1. V_O with added F near the a-Al2O3/a-SiO2 interface, 5.2 Å deep in a-Al2O3, measured from interface 1: hybrid DFT (HSE06) (remark: one site in one model; a nearby site is lower; a lower state of another sort isn't counted; includes a wider rearrangement of the stack; a lower structure may be missing; not checked against measurements) binding energy (positive if bound) relative to interstitial F 5.1 Å into the amorphous Al2O3 (Fermi level at the VBM of amorphous Al2O3) 1.54 eV, binding energy (positive if bound) relative to interstitial F 5.1 Å into the amorphous Al2O3 (Fermi level at mid-gap of amorphous Al2O3) 1.54 eV